Simulation summary

Task: estimate the r²SCAN+rVV10 result for triclinic Ba₅HTe₂F₇ (P1).
Answer: theoretical E_gap 1.54 eV

Q: What does GGA-PBE give for hexagonal Li₂MoO₄ (P6₃)?
A: The magnetic moment is 0.00 μB per atom.

Q: What does r²SCAN give for monoclinic Fe₂GeSe₅ (C2)?
A: The magnetic moment is 0.00 μB per atom.

Task: estimate the GGA-PBE result for K2PtP2 (Cmcm).
Answer: V/N 25.5 Å^3/atom

Task: estimate the GGA-PBE result for orthorhombic FeS₂ (nonmagnetic calculation).
Answer: density 4.90 g/cm3 and cohesive energy per atom 4.21 eV/atom
In experiments on FeS2 (marcasite, Pnnm), the density is 4.9 g/cm³ and the cohesive energy is 3.92 eV per atom.

Task: estimate the HSEsol result for monoclinic CsTlTi₂O₅ (Cm).
Answer: heat of formation -2.60 eV/atom

Task: estimate the r²SCAN result for tetragonal NaTl₃S₄ (I422).
Answer: magnetic moment 0.00 μB per atom

Task: estimate the r²SCAN result for LiPbCuO4 (Imma).
Answer: density 6.48 g/cm3, E_hull (compound itself excluded from the hull) 88 meV/atom and cohesive energy per atom 3.86 eV/atom